First-principles data

Calculations on AgIn2 in I4/mmm (started as Fmmm) with rev-vdW-DF2 yield an electronic density of states near the Fermi level (within about 0.2 eV) of 0.432 states/eV per atom, an average electron speed at the Fermi level of 11.51 10⁵ m/s and a total energy with respect to the I4/mmm structure of 0.00 meV/atom.
Calculations on PtSi4 in P4/nbm with WC (remark: doubtful: the k-mesh, or the interpolation on it, may be too coarse) yield an electronic density of states near the Fermi level (within about 0.2 eV) of 0.290 states/eV per atom.
With PBE, we obtain for antiperovskite Fe3RhN in Pm-3m (+1% biaxial strain in the (001) plane, other dimensions held) (remark: doubtful) an electronic density of states near the Fermi level (within about 0.2 eV) of 0.782 states/eV per atom and a spin polarization near E_F of -58.00 %.
With LDA, we obtain for ZnCTe2 in R3m an electronic density of states near the Fermi level (within about 0.2 eV) of 0.343 states/eV per atom and an average electron speed at the Fermi level of 4.469 10⁵ m/s.
Calculations on 1T-platinum diselenide with PBE+D3(BJ) yield an electronic density of states near the Fermi level (within about 0.2 eV) of 0.246 states/eV per atom and an average electron speed at the Fermi level of 4.806 10⁵ m/s.
Calculations on CaHfAu2Sn4 in P4/mmm with WC yield an electronic density of states near the Fermi level (within about 0.2 eV) of 0.485 states/eV per atom.
With LDA, we obtain for Ge2NbAsTe5 in P3m1 an electronic density of states near the Fermi level (within about 0.2 eV) of 0.521 states/eV per atom.
Calculations on Sn2NTe in Pmm2 with PBE yield an electronic density of states near the Fermi level (within about 0.2 eV) of 0.383 states/eV per atom.
With LAK, we obtain for Mo2Ru2CN3 in P3m1 an electronic density of states near the Fermi level (within about 0.2 eV) of 0.786 states/eV per atom.
With PBEsol, we obtain for Zr3VN in Cmcm an electronic density of states near the Fermi level (within about 0.2 eV) of 0.893 states/eV per atom, a spin polarization near E_F of 6.03 % and a largest on-site spin moment of 1.657 Bohr magnetons.
With LDA, we obtain for AlBP2 in P-3m1 an electronic density of states near the Fermi level (within about 0.2 eV) of 0.302 states/eV per atom.
Calculations on Pb2Ge2C in Cm (on the lattice of Sn2Ge2C) with PBE (remark: doubtful) yield an electronic density of states near the Fermi level (within about 0.2 eV) of 0.315 states/eV per atom.
With r2SCAN+D3(BJ), we obtain for CuSn4 in Ccce an electronic density of states near the Fermi level (within about 0.2 eV) of 0.382 states/eV per atom.
Calculations on MgAl2CGe in P3m1 (at 4.5 GPa) with PBE yield an electronic density of states near the Fermi level (within about 0.2 eV) of 0.188 states/eV per atom.
Calculations on Na6CSe in P-6m2 with PBE yield an electronic density of states near the Fermi level (within about 0.2 eV) of 0.228 states/eV per atom.
Calculations on IrO2 in P42/mnm with WC yield an electronic density of states near the Fermi level (within about 0.2 eV) of 0.477 states/eV per atom.
With PBE, we obtain for rhenium ditelluride (ReTe2) in P63/mmc an electronic density of states near the Fermi level (within about 0.2 eV) of 0.918 states/eV per atom.
Calculations on HfWTi2Si4 in Pm (+1% biaxial strain in the (010) plane) with PBE yield an electronic density of states near the Fermi level (within about 0.2 eV) of 0.531 states/eV per atom, a strain-induced change in total energy of 2.189 meV/atom and a ⟨σ_∥⟩ (tension positive) of 2.368 GPa.
Calculations on L11 NiCu with r2SCAN yield an electronic density of states near the Fermi level (within about 0.2 eV) of 0.806 states/eV per atom and an average electron speed at the Fermi level of 3.683 10⁵ m/s.
Calculations on TaNbN2 in P-6m2 with r2SCAN yield an electronic density of states near the Fermi level (within about 0.2 eV) of 0.167 states/eV per atom and an average electron speed at the Fermi level of 4.627 10⁵ m/s.
With r2SCAN+D3(BJ), we obtain for Cu2CdSnO4 in I4mm (at 5 GPa) an electronic density of states near the Fermi level (within about 0.2 eV) of 0.382 states/eV per atom.
With LAK, we obtain for Hf2Ta3N5 in R-3m an electronic density of states near the Fermi level (within about 0.2 eV) of 0.380 states/eV per atom.
With PBEsol, we obtain for Co4NiRuCu2 in P2/m an electronic density of states near the Fermi level (within about 0.2 eV) of 1.260 states/eV per atom, a spin polarization near E_F of -50.51 % and a largest on-site spin moment of 1.671 Bohr magnetons.
With r2SCAN+SOC, we obtain for palladium (Pd) (at 1.5 GPa) an electronic density of states near the Fermi level (within about 0.2 eV) of 2.001 states/eV per atom and an average electron speed at the Fermi level of 2.905 10⁵ m/s.
Calculations on CoNiCuAl in I-4m2 with LAK yield an electronic density of states near the Fermi level (within about 0.2 eV) of 0.625 states/eV per atom, an average electron speed at the Fermi level of 4.940 10⁵ m/s, a spin polarization near E_F of -49.16 % and a largest on-site spin moment of 1.724 Bohr magnetons.
With PBEsol, we obtain for IrCoNi2Si4 in Pm an electronic density of states near the Fermi level (within about 0.2 eV) of 0.350 states/eV per atom.
Calculations on TiWRuCu in P4mm (on the lattice of TiWAgCu) with LDA yield an electronic density of states near the Fermi level (within about 0.2 eV) of 0.737 states/eV per atom and an average electron speed at the Fermi level of 3.161 10⁵ m/s.
Calculations on a 2D slab of cupric oxide (CuO) with PBE yield an electronic density of states near the Fermi level (within about 0.2 eV) of 0.418 states/eV per atom.
Calculations on W3GeSi5 in Fmm2 (-1% uniaxial strain along [001]) with WC (remark: doubtful) yield an electronic density of states near the Fermi level (within about 0.2 eV) of 0.089 states/eV per atom.
Calculations on TiReS4 in P-6m2 with rev-vdW-DF2 yield an electronic density of states near the Fermi level (within about 0.2 eV) of 0.720 states/eV per atom.
Calculations on Y2FeAlO6 in Fm-3m with LAK yield an electronic density of states near the Fermi level (within about 0.2 eV) of 0.425 states/eV per atom, a spin polarization near E_F of -100 % and a largest on-site spin moment of 0.883 Bohr magnetons.
With vdW-DF-cx, we obtain for PtWSe4 in P2/m an electronic density of states near the Fermi level (within about 0.2 eV) of 0.553 states/eV per atom.